Simulation summary

antiperovskite SnMn$_3$N (Pm$\bar{3}$m, No. 221), neutral missing tin atom, tin chemical potential at its upper limit / DFT (r2SCAN) (remark: ends as Mn on Sn's site beside a vacancy of Mn) / unrelaxed formation energy 1.74 eV / change of net moment 2 μB
BaCa2(CO3)2F2 (Cmcm), Ba vacancy / hybrid DFT (HSE06) (remark: further charges may be stable) / transition level above valence band (-1/-2) 1.09 eV / transition level below conduction band (-1/-2) 5.68 eV